First-principles data

crystal, space group, case, method, electronic DOS in a window of about ±0.2 eV centered on the Fermi energy [states/eV per atom]
intermetallic LaRhIn, "P-62m, hexagonal", -, HSE06, 0.593
Ti5MoC6, C2/m, "(010) surface, 9.1 Å film", WC, 0.448